{"compound": "reaction Ru(Me-amd)2(CO)* → Ru(Me-amd)(CO)* + Me-amd* on Ru(0001)", "system": "Me-amd: N,N'-dimethylacetamidinate", "method": "r²SCAN+rVV10//rev-vdW-DF2", "remark": "this method puts whole depositions too far uphill", "energy change of the surface reaction, each species adsorbed on its own [eV]": -0.35}
{"compound": "methylated amorphous SiO₂ as a model for SiOCH, with 2.8 Si–CH₃ nm⁻² and 1.4 OH nm⁻²", "system": "reaction [C2H3O2]* + Ru(C6H6)(chd) → [C2H3O2]Ru(C6H6)* + chd (Ru(C6H6)(chd) = (benzene)(1,3-cyclohexadiene)ruthenium) at a full inhibitor layer of acetic acid (bound by AcOH + OH* → C2H3O2* + H2O; 0.7 per nm²), 1.45 nm² surface unit cell", "method": "optB88-vdW//r²SCAN+rVV10", "remark": "not checked against measurements; one patch of a glass that a learned potential made; the separated products may be too high; the slab may have a lower form", "reaction energy between isolated reactants and isolated products [eV]": 2.89}
{"compound": "CCHCHCHCCHCHC* → CHCHCHC* + CCHCHC* on Rh(111) precovered with 4.0 N atoms/nm²", "system": "1.01 nm² surface supercell", "method": "RPBE//rev-vdW-DF2", "remark": "not checked against measurements; the layer rearranges into a higher form than its reference, and a lower one may exist", "energy change of the surface reaction, each species adsorbed on its own [eV]": 0.30}
{"compound": "CH₃OH* → CH₃* + OH* on Mo(111)", "method": "rev-vdW-DF2", "remark": "not checked against measurements", "energy change of the surface reaction, each species adsorbed on its own [eV]": -1.52}
{"compound": "amorphous Si₃N₄ with 4.3×10¹⁴ cm⁻² NH₂ and 4.3×10¹⁴ cm⁻² NH", "system": "reaction [C4H7O2]* + MoCl5 → Cl* + [C4H7O2]MoCl4 at a full inhibitor layer of butanoic acid (bound by nPrCOOH + NH2* → C4H7O2* + NH3; 4.3 per nm²), less one molecule per cell,, 1.16 nm² surface unit cell", "method": "HSE06-D3(BJ)//r²SCAN+rVV10", "remark": "not checked against measurements; its edge-sharing tetrahedra may be unusually reactive; one patch of a glass that a learned potential made; the slab has a lower form", "reaction energy from the separated reactants to the adsorbed products [eV]": -0.75}
{"compound": "loss of one H atom from adsorbed CH₃ to the N/Ti-terminated TiN(100) surface, leaving CH₂* and H*", "method": "rev-vdW-DF2", "remark": "not checked against measurements", "energy change of the surface reaction, each species adsorbed on its own [eV]": 1.52}
{"compound": "*CH₂CC(O)CCHCHC + *O → *CHCC(O)CCHCHC + *OH on Ir(111)", "method": "rev-vdW-DF2", "remark": "not checked against measurements", "energy change of the surface reaction, each species adsorbed on its own [eV]": 0.09}
{"compound": "bare W(110) slab", "system": "reaction HfCp(NMe2)3 → C11H22HfN3* + H* (by C-H scission; HfCp(NMe2)3 = (cyclopentadienyl)tris(dimethylamido)hafnium) at a full inhibitor layer of N,N-dimethylaniline (bound by PhNMe2 → C8H10N* + ½ H2; 2.0 per nm²), 1.48 nm² surface unit cell", "method": "optB88-vdW//r²SCAN+rVV10", "remark": "not checked against measurements; a product has no bond to the surface, and might desorb", "reaction energy from the separated reactants to the adsorbed products [eV]": -0.10}
{"compound": "amorphous HfO₂ film surface with an areal OH density of 6.7/nm²", "system": "reaction benzaldehyde → benzaldehyde* (bound by its C and its O), 1.19 nm² surface unit cell", "method": "HSE06-D3(BJ)//r²SCAN+rVV10", "remark": "not checked against measurements; one patch of a glass that a learned potential made", "reaction energy from the separated reactants to the adsorbed products [eV]": -1.02}
{"compound": "Al(CH₃)Cl* → AlCl* + CH₃* on Al/Sc-terminated Al₃Sc(111)", "method": "optB88-vdW//rev-vdW-DF2", "remark": "this method puts whole depositions too far uphill", "energy change of the surface reaction, each species adsorbed on its own [eV]": 0.42}
{"compound": "reaction Ir(cyclo[CCH2CH2CHCHCH2CH2CH])* → Ir* + cyclo[CCH2CH2CHCHCH2CH2CH]* on Si-terminated IrSi(011) (axes b < a < c)", "method": "RPBE//rev-vdW-DF2", "remark": "this method puts whole depositions too far uphill", "energy change of the surface reaction, each species adsorbed on its own [eV]": 1.76}
{"compound": "otherwise H-covered Si(001) with a (2×1) reconstruction", "system": "reaction SiH3* + H* → SiH2* + H2(g) (elimination from an adsorbed fragment; the group's H leaves with the other site's H, and its Si atom bonds to that site) at neighbouring atoms of two dimers in one row (Si-SiH3 and Si-H), surface cell area 2.36 nm²", "method": "rev-vdW-DF2//r²SCAN+rVV10", "remark": "not checked against measurements", "reaction energy to the separated products [eV]": 1.13, "ΔE_rxn (adsorbed products, before desorption) [eV]": 1.07, "E_des of the gaseous product [eV]": 0.06}